Computed values

1. BiOF [Ccc2]: HSE formation energy -1.63 eV/atom